Simulation summary

SOGGA gives the LaRu (11-20) surface in No. 194 (7.3 Å thick) a density of states within about 0.2 eV of the Fermi level of 0.730 states/eV per atom.
GGA-PBEsol gives the Zr8C3N2 (110) surface in No. 12 (11.1 Å thick) a density of states within about 0.2 eV of the Fermi level of 0.691 states/eV per atom.